B2GP-PLYP-D3(BJ)//ωB97X-D3(BJ) run on appearance of Cl⁺ from gaseous GaCl₂(OH) under electron impact (co-products: GaCl(OH) + 2 e⁻) (remark: not checked against measurements) finished: thermochemical threshold E_th(0 K) = 17.06 eV